{"formula": "CoSi2", "sg": "Fm-3m", "case": "dissolved Mn, rich limits set by the pure elements or spontaneous vacancies, ignoring other compounds", "xc": "RPBE on r2SCAN geometries", "remark": "not checked against measurements", "Q_int (equilibrium, Co-rich, from the most stable site) [eV]": 2.69, "Q_int (equilibrium, Si-rich, from the most stable site) [eV]": 2.69}
{"formula": "Ta2C", "sg": "P-3m1", "case": "dissolved W, rich limits set by the pure elements or spontaneous vacancies, ignoring other compounds", "xc": "r²SCAN", "remark": "not checked against measurements", "Q_int (equilibrium, Ta-rich, from the most stable site) [eV]": 10.11, "Q_int (equilibrium, C-rich, from the most stable site) [eV]": 11.21}
{"formula": "MoSi2", "sg": "I4/mmm", "case": "dissolved Ag, rich limits set by the pure elements or spontaneous vacancies, ignoring other compounds", "xc": "RPBE on r2SCAN geometries", "remark": "not checked against measurements; may not be converged with the cell's size; this route is in doubt", "Q_int (equilibrium, Mo-rich, from the most stable site) [eV]": 6.69, "Q_int (equilibrium, Si-rich, from the most stable site) [eV]": 6.11}
{"formula": "vanadium mononitride (VN)", "sg": "P-6m2", "case": "Ru solute, rich limits set by the pure elements or spontaneous vacancies, ignoring other compounds", "xc": "r²SCAN", "remark": "not checked against measurements; this route is in doubt", "Q_int (equilibrium, V-rich, from the most stable site) [eV]": 9.65, "Q_int (equilibrium, N-rich, from the most stable site) [eV]": 12.36}
{"formula": "dititanium nitride (Ti2N)", "sg": "P42/mnm", "case": "Al solute, rich limits set by the pure elements or spontaneous vacancies, ignoring other compounds", "xc": "optB86b-vdW on r2SCAN geometries", "remark": "not checked against measurements", "Q_int (equilibrium, Ti-rich, from the most stable site) [eV]": 2.59, "Q_int (equilibrium, N-rich, from the most stable site) [eV]": 4.77}
{"formula": "hafnium mononitride (HfN)", "sg": "Fm-3m", "case": "Zn solute, rich limits set by the pure elements or spontaneous vacancies, ignoring other compounds", "xc": "optB86b-vdW on r2SCAN geometries", "remark": "not checked against measurements", "Q_int (equilibrium, Hf-rich, from the most stable site) [eV]": 7.75, "Q_int (equilibrium, N-rich, from the most stable site) [eV]": 9.41}
{"formula": "TiN", "sg": "Fm-3m", "case": "dissolved Pd, rich limits set by the pure elements or spontaneous vacancies, ignoring other compounds", "xc": "PBEsol on r2SCAN geometries", "remark": "not checked against measurements", "Q_int (equilibrium, Ti-rich, from the most stable site) [eV]": 6.71, "Q_int (equilibrium, N-rich, from the most stable site) [eV]": 8.06}
{"formula": "NiSi", "sg": "Pnma", "case": "dissolved Ti, rich limits set by the pure elements or spontaneous vacancies, ignoring other compounds", "xc": "optB86b-vdW on r2SCAN geometries", "remark": "not checked against measurements", "Q_int (equilibrium, Ni-rich, from the most stable site) [eV]": 4.45, "Q_int (equilibrium, Si-rich, from the most stable site) [eV]": 3.76}